Calculated properties

| crystal | method | remark | result |
|---|---|---|---|
| erbium antimonide (100)/hexagonal cadmium sulfide (10-10) | r2SCAN+rVV10 | this method failed a lab check: work of separation | work of separation 0.803 J m-2 |
| rubidium fluoride (100)/Si3Ge (110) [diamond structure (100)] | r2SCAN+rVV10 | - | work of separation 0.487 J m-2; shortest nearest-neighbor distance across the interface 1.82 Å; interface dipole barrier -4.09 eV |
| Pd4Se (001)/magnesium sulfide (100) | r2SCAN+rVV10 | this method failed a lab check: work of separation | work of separation 1.61 J m-2 |
| P63mc InN(11-20) on C2/m AlNbO4(001) | r2SCAN+rVV10 | - | work of separation 0.905 J m-2; shortest nearest-neighbor distance across the interface 2.03 Å; interface dipole barrier -0.458 eV |
| potassium zinc fluoride (110)/germanium (110), lattice match 2 | r2SCAN+rVV10 | - | work of separation 0.921 J m-2; shortest nearest-neighbor distance across the interface 1.84 Å; interface dipole barrier -0.228 eV |
| magnesium oxide (100)/cubic carbon (100), lattice match 3 | r2SCAN+rVV10 | - | work of separation 1.23 J m-2; shortest nearest-neighbor distance across the interface 1.46 Å |
| barium fluoride (110)/cubic cadmium sulfide (110) | r2SCAN+rVV10 | - | work of separation 0.663 J m-2; shortest nearest-neighbor distance across the interface 2.30 Å; interface dipole barrier -2.03 eV |
| yttrium orthovanadate (100)/lead sulfide (111) | r2SCAN+rVV10 | - | work of separation 0.249 J m-2; shortest nearest-neighbor distance across the interface 2.80 Å; interface dipole barrier 0.408 eV |